crystal, space group, method, pressure derivative of the band gap [meV/GPa], computed band-gap deformation potential dE_g/d ln V [eV], computed hydrostatic deformation potential of the lowest direct gap (dE/d ln V) [eV], "normalized volume derivative of the magnetic moment, (V/M)(dM/dV)", bulk modulus (K) [GPa]
BaCuF6, P-1, DFT-r2SCAN, -5.4, 0.24, 0.21, -0.16, 44.2